Simulation summary

Crystal  Space group  Method  Result
CsBiP₂S₆  P2₁  r2SCAN+rVV10  per-atom electron population of the occupied Cs(5p) states 6.0; occupied Cs 5p band centre relative to the VBM -6.92 eV; per-atom electron population of the occupied Bi(6s) states 2.0; occupied Bi 6s band centre relative to the VBM -9.82 eV; per-atom electron population of the occupied Bi(6p) states 2.1; per-atom electron population of the occupied P(3p) states 2.9
K₂LiTl₃I₆  C2/m  r2SCAN+rVV10  per-atom electron population of the occupied K(3p) states 6.0; occupied K 3p band centre relative to the VBM -13.03 eV; per-atom electron population of the occupied Tl(6s) states 2.0; occupied Tl 6s band centre relative to the VBM -4.03 eV; per-atom electron population of the occupied Tl(6p) states 0.9; per-atom electron population of the occupied I(5p) states 5.5
CaLa₂S₄  Pnma  r2SCAN+rVV10  per-atom electron population of the occupied La(5d) states 1.8; per-atom electron population of the occupied La(4f) states 0.2; occupied La 4f band centre relative to the VBM -0.99 eV; per-atom electron population of the occupied S(3p) states 4.9; occupied S 3p band centre relative to the VBM -1.45 eV
FeSn₂(CN)₆  P3̄  r2SCAN+rVV10  per-atom electron population of the occupied C(2p) states 2.4; occupied C 2p band centre relative to the VBM -4.07 eV; per-atom electron population of the occupied N(2p) states 3.8; occupied N 2p band centre relative to the VBM -3.98 eV